Calculated properties

cuprite (cuprous oxide); r²SCAN; density: 6.21 g/cm³; energy above competing phases: 27 meV/atom; cohesive energy: 4.03 eV/atom [lab value: density 6 g/cm³ (293 to 298 K), cohesive energy 3.7721 eV per atom (0 K)]
monoclinic IrMnCa₂O₆ (P2₁/c); r²SCAN; net moment: 0.2 μB per atom